First-principles data

Crystal, Symmetry, System, Theory, Remark, CBM depth below vacuum [eV]
lithium calcium antimonide Li4CaSb2, R-3m, "(11-20) face, slab thickness = 9.3 Å", PBEsol, -, 2.95
BaSr3S4, P4/mmm, "(110) surface, 12.2 Å film", r²SCAN, -, 1.77
potassium thallium oxide KTlO2, R-3m, "(11-20) face, slab thickness = 6.9 Å", HISS, -, 2.44
calcium zinc oxide CaZnO2, Pnma, "(001) face, slab thickness = 5.3 Å", PBEsol, -, 3.28
magnesium zinc oxide MgZn2O3, Pmn21, "(010) face, slab thickness = 9.6 Å", AM05, -, 3.23
Ga5N2P2Sb, R3m, "(11-20) face, slab thickness = 5.5 Å", HSE06, doubtful: this k-mesh is coarse for a metal, 4.23
scandium oxybromide, -, ultrathin sheet, HSEsol, -, 3.41
yttrium indium selenide YInSe3, R3c, "(11-20) face, slab thickness = 10.6 Å", HSE06, -, 4.59
barium gold vanadium selenide BaAu2VSe4, I222, "(010) face, slab thickness = 7.8 Å", HSE06, doubtful: this k-mesh is coarse for a metal, 4.47
Re2SSe3, P-1, "ultrathin sheet, 2-layer stack", r2SCAN+D3(BJ), -, 4.16
lithium thallium chloride Li2TlCl3, Immm, "(010) face, slab thickness = 7.7 Å", LDA, -, 3.43
Pb2Cs2STe2, C2/m, "(010) face, slab thickness = 5.2 Å", r²SCAN, -, 1.76
Zr3S5Te, P31m, "ultrathin sheet, 1 layer thick", HISS, -, 4.98
hexagonal TbH3O3, -, "(0001) face, slab thickness = 7.0 Å", r²SCAN, -, 1.73
AuAsO4, I-4, "(100) face, slab thickness = 15.1 Å", HSEsol+SOC, -, 5.69
RbBrF2, R-3m, "(11-20) surface, 9.1 Å film", r2SCAN+D3(BJ), -, 3.01
AlSr2GeP, P21/m, "(010) face, slab thickness = 16.9 Å", HSE06, -, 2.84
RbCsHOCl, Cm, "(010) face, slab thickness = 10.8 Å", PBEsol, -, 1.81
Cu3O2F2, P21/c, "(010) surface, 12.0 Å film", r²SCAN, -, 5.22
SbSeCl, P63mc, "ultrathin sheet, 1 layer thick", HSE06+D3, doubtful, 5.17
double perovskite PtLa2MgO6, -, "(010) face, slab thickness = 8.5 Å", EV93, -, 3.89
nickel tantalum fluoride NiTa2F12, P-1, "ultrathin sheet, 1 layer thick", LDA+U, -, 5.10
Ca5As4P4, C2/m, "(010) face, slab thickness = 18.1 Å", r2SCAN+D3(BJ), -, 2.38
sodium bifluoride, Pnnm, "(001) face, slab thickness = 5.2 Å", SCAN, -, 0.99